[HSE06] monoclinic indium thiobromide (P2_1/c, No. 14): volume = 31 Å^3/atom
[r2SCAN] TiNb4W2Zn (P4mm): G = 38 GPa, Young's modulus of elasticity = 106 GPa
[r2SCAN] tetragonal Pt2SrGe2 (I4/mmm, No. 139), (103) surface plane: surface energy σ = 0.7 J m-2
[HSE06] monoclinic Ga2HgCs4SiTe8 (Cc, No. 9): calculated VBM–CBM gap = 1.3 eV